DFT results

Measurements on Cd2Nb2O7 (Fd-3m) find a density of 6.28 g/cm³ (cubic, 298 K) and a = 10.372 Å (cubic, 298 K). Calculations on pyrochlore cadmium pyroniobate with PBE yield a ρ of 6.022 g/cm^3, a mean nearest-neighbor separation of 2.060 Å, a cell length a of 10.49 Å and a mean Nb-site bond distance (CN = 6) of 1.982 Å.

Calculations on CoCuAl2 (#123) (at p = 2.5 GPa) with PBEsol yield a mean density of states in a window of roughly ±0.2 eV centred on EF of 0.474 states/eV per atom.

Experiment gives unstrained BAs (zincblende, F-43m) a band gap of 1.82 eV. With HSE06@PBE, we obtain for wurtzite boron arsenide (+2% equibiaxial strain in (0001), other strain components zero) a calculated electronic band gap of 1.72 eV.

Calculations on Ba2PbSnO6 (#123) with PBEsol yield an E_f of -2.06 eV/atom.

With PET-OMat-S (machine-learned potential), we obtain for ZrW2Mo (#10) a Voigt–Reuss–Hill shear modulus of 72.24 GPa, a VRH-averaged elastic modulus E of 194.6 GPa, a polycrystalline Poisson's ratio ν (Hill average) of 0.347, a longitudinal sound velocity vl (polycrystalline) of 4.795 km s⁻¹, a polycrystalline shear wave velocity of 2.321 km s⁻¹ and a ΘD (elastic) of 301.0 K.

Calculations on GeSi8C3 (#8) with PBE yield a mean density of states in a window of roughly ±0.4 eV centred on EF of 0.117 states/eV per atom.

With PBEsol, we obtain for Ni3O2 (#166) a ρ of 6.405 g/cm^3, a mean nearest-neighbor separation of 1.768 Å, a cell length a of 5.732 Å, a c lattice constant of 5.687 Å and a mean O-site bond distance (CN = 6) of 2.313 Å.

With PBE+D3(BJ), we obtain for Zr2Pt3S2Se8 (#164) ([11-20] axis strained uniaxially by +3.6%) a cell length a of 3.724 Å, a c lattice constant of 26.57 Å, a ρ of 7.453 g/cm^3, a mean nearest-neighbor separation of 2.544 Å, a shortest Pt nearest-neighbour distance of 2.502 Å and a longest Pt–neighbour distance in the first coordination sphere of 2.536 Å.